DFT results

hexagonal AlIn₂La₆ [No. 189] | HSE06 hybrid DFT | density of electronic states g(E) within roughly 0.2 eV on either side of the Fermi level 1.002 states/eV per atom
hexagonal RuMoGe (112̄0) surface [No. 187], 8.4-Å-thick slab | rev-vdW-DF2 | density of electronic states g(E) within roughly 0.2 eV on either side of the Fermi level 0.850 states/eV per atom
hexagonal NbYN₂ (112̄0) surface [No. 194], 7.9-Å-thick slab | MS1 | density of electronic states g(E) within roughly 0.2 eV on either side of the Fermi level 0.359 states/eV per atom
ZrTaSi, (001) film, about 7 Å thick (on the ordered crystal's own axes), with Hf for the outermost Zr | HSE06 hybrid DFT | density of electronic states g(E) within roughly 0.2 eV on either side of the Fermi level 0.439 states/eV per atom
tetragonal IrNb₂Si₂ [No. 127] | optB88-vdW | density of electronic states g(E) within roughly 0.2 eV on either side of the Fermi level 0.856 states/eV per atom
rhombohedral Ga₂Zn₂Pt₂Sc [No. 166] | HSE06 hybrid DFT | density of electronic states g(E) within roughly 0.2 eV on either side of the Fermi level 0.387 states/eV per atom
hexagonal Ni₃V (0001) surface [No. 194], 8.2-Å-thick slab | HISS | density of electronic states g(E) within roughly 0.2 eV on either side of the Fermi level 0.283 states/eV per atom
cubic Al (aluminum) [No. 213], (001) facet, 8.7-Å-thick slab | DFT-LDA | density of electronic states g(E) within roughly 0.2 eV on either side of the Fermi level 0.393 states/eV per atom
Pt₃GeBi₅, (10-10) film, slab thickness of about 11 Å, surface indexed in the ordered cell | DFT (PBEsol) | density of electronic states g(E) within roughly 0.2 eV on either side of the Fermi level 0.581 states/eV per atom
tetragonal Ni₂HfCa (110) surface [No. 123], 4.5-Å-thick slab | DFT (PBEsol) | density of electronic states g(E) within roughly 0.2 eV on either side of the Fermi level 0.757 states/eV per atom
Cu₃NiCo, (11-20) film, roughly 7 angstroms thick | HSE06 hybrid DFT | density of electronic states g(E) within roughly 0.2 eV on either side of the Fermi level 0.312 states/eV per atom | electron spin polarization in an energy window around EF -2.52 % | highest spin magnetic moment among all atomic sites 2.088 μ_B
tetragonal ZnAgSrSi₂ (100) surface [No. 119], 8.5-Å-thick slab | DFT (PBEsol) | density of electronic states g(E) within roughly 0.2 eV on either side of the Fermi level 0.372 states/eV per atom
Ni₂PdPt, (11-20) film, approximately 8 Å thick, with Fe on the outermost Pd sites | HSE06 hybrid DFT | density of electronic states g(E) within roughly 0.2 eV on either side of the Fermi level 0.284 states/eV per atom | electron spin polarization in an energy window around EF -36.39 % | highest spin magnetic moment among all atomic sites 3.415 μ_B
monoclinic Hf₃S₄Te₂ [No. 12], sheet, 2 monolayers | rVV10 | density of electronic states g(E) within roughly 0.2 eV on either side of the Fermi level 0.172 states/eV per atom
Cu₂NiTi, (001) film, ~10 Å thick ({001} of the parent tetragonal lattice), outermost Cu replaced by Co | vdW-DF-cx | density of electronic states g(E) within roughly 0.2 eV on either side of the Fermi level 0.624 states/eV per atom
tetragonal In₂AgAu₆ (100) surface [No. 136], 4.4-Å-thick slab | vdW-DF-cx (remark: doubtful) | density of electronic states g(E) within roughly 0.2 eV on either side of the Fermi level 0.216 states/eV per atom
tetragonal Sc₅SiTe₄ (100) surface [No. 87], 18.2-Å-thick slab | DFT (PBEsol) | density of electronic states g(E) within roughly 0.2 eV on either side of the Fermi level 0.535 states/eV per atom
monoclinic MoVAs₄ (010) surface [No. 8], 8.2-Å-thick slab | HSE12s | density of electronic states g(E) within roughly 0.2 eV on either side of the Fermi level 0.221 states/eV per atom
hexagonal Sn₃Mg₆Ba₂ (101̄0) surface [No. 189], 15.1-Å-thick slab | DFT (PBEsol) | density of electronic states g(E) within roughly 0.2 eV on either side of the Fermi level 0.374 states/eV per atom
tetragonal Ni₄TaP₂ (001) surface [No. 136], 5.2-Å-thick slab | HSE06 hybrid DFT | density of electronic states g(E) within roughly 0.2 eV on either side of the Fermi level 0.471 states/eV per atom
cubic TaO (tantalum monoxide) [No. 221], (110) facet, 12.8-Å-thick slab | AM05 | density of electronic states g(E) within roughly 0.2 eV on either side of the Fermi level 0.482 states/eV per atom
Li2NbF6 [P-31m], (10-11) surface, 12.5 Å film | r2SCAN meta-GGA | density of electronic states g(E) within roughly 0.2 eV on either side of the Fermi level 1.090 states/eV per atom
tetragonal CuCa₃N₂O [No. 123] | HISS | density of electronic states g(E) within roughly 0.2 eV on either side of the Fermi level 0.417 states/eV per atom
La5AuSn2 [Pbam], (100) surface, 12.1 Å film | DFT (PBEsol) | density of electronic states g(E) within roughly 0.2 eV on either side of the Fermi level 1.153 states/eV per atom
cubic V (vanadium) [No. 223], (001) facet, 8.9-Å-thick slab | DFT (PBEsol) | density of electronic states g(E) within roughly 0.2 eV on either side of the Fermi level 1.518 states/eV per atom
orthorhombic Al₃Ir (010) surface [No. 63], 9.5-Å-thick slab | r2SCAN+rVV10 | density of electronic states g(E) within roughly 0.2 eV on either side of the Fermi level 0.406 states/eV per atom
tetragonal WNb₂ (001) surface [No. 139], 4.9-Å-thick slab | r2SCAN+SOC (remark: doubtful) | density of electronic states g(E) within roughly 0.2 eV on either side of the Fermi level 1.116 states/eV per atom
tetragonal Ga₃CuBa (100) surface [No. 107], 8.8-Å-thick slab | DFT (PBEsol) (remark: doubtful) | density of electronic states g(E) within roughly 0.2 eV on either side of the Fermi level 0.641 states/eV per atom
tetragonal Ga₅Co₄Fe (101) surface [No. 123], 11.1-Å-thick slab | N12 | density of electronic states g(E) within roughly 0.2 eV on either side of the Fermi level 0.716 states/eV per atom | electron spin polarization in an energy window around EF -17.25 % | highest spin magnetic moment among all atomic sites 1.900 μ_B
Hf2AlB6 [P6/mmm], (10-10) surface, 18.5 Å film | HSE06 hybrid DFT | density of electronic states g(E) within roughly 0.2 eV on either side of the Fermi level 0.204 states/eV per atom
rutile-type iridium dioxide | r2SCAN+D3(BJ) | density of electronic states g(E) within roughly 0.2 eV on either side of the Fermi level 0.473 states/eV per atom
monoclinic Zn₂Ag₂Au₃ (001) surface [No. 12], 18.9-Å-thick slab | HISS | density of electronic states g(E) within roughly 0.2 eV on either side of the Fermi level 0.257 states/eV per atom